DFT results

Crystal & Symmetry & Case & Functional & Remark & E$_{surf}$ [J/m2] \\
\hline
MoZrN$_{2}$ & #62 & (111) surface & r2SCAN meta-GGA & - & 2.09 \\
pyrite-type CdSe$_{2}$ & #205 & (511) surface & r2SCAN meta-GGA & - & 0.37 \\
elpasolite-type N$_{2}$H$_{8}$NaAlF$_{6}$ & - & (331) surface & r2SCAN meta-GGA & perhaps lowered by a distortion & 0.54 \\
AlPd$_{5}$P & #123 & (100) surface & r2SCAN meta-GGA & - & 1.55 \\